Calculated properties

In4BP4As [I-4m2, No. 119], at 1 GPa by HISS => calculated minimum direct band gap 1.103 eV
intermetallic LiTiRhPb [F-43m, No. 216], fixed LiZrRhPb cell by rMS-RPBEl => calculated minimum direct band gap 1.345 eV
Zn4Se3Te [Pmm2, No. 25], +5.4% [100]/[001] shear strain by HSE06 => calculated minimum direct band gap 2.143 eV
La2C2N4ClF [Pm, No. 6] by vdW-DF2 => calculated minimum direct band gap 3.041 eV
potassium barium molybdenum oxide K2BaMo2O8 [R-3m, No. 166], -1% [1-100] uniaxial strain by r²SCAN0 => calculated minimum direct band gap 7.202 eV
HgNa2SiS4 [I-42m, No. 121] by HISS => calculated minimum direct band gap 3.428 eV
Mg2GeSiSb4 [I-4, No. 82] by r²SCAN+D3(BJ)-ATM => calculated minimum direct band gap 1.072 eV
scandium gallium aluminum nitride ScGaAlN3 [I4mm, No. 107] by PBE0 => calculated minimum direct band gap 2.751 eV
Y2Se3 [P21/m], on the lattice of Bi2Se3 by HSE06 => calculated minimum direct band gap 2.352 eV
BaAgP [P-6m2], -1.5% uniaxial strain along [0001] by HSE06 => calculated minimum direct band gap 1.417 eV, E_strained − E_unstrained 1.651 meV per atom, tension-positive uniaxial stress -1.295 GPa
Mg5SSeTe3 [R3m, No. 160], +1.6% strain along [0001], no Poisson relaxation by HSE06 => calculated minimum direct band gap 2.424 eV
Zr2Cu4Se3S3 [Cm, No. 8], -4.5% biaxial strain in (001), no Poisson relaxation by rev-vdW-DF2 => calculated minimum direct band gap 0.307 eV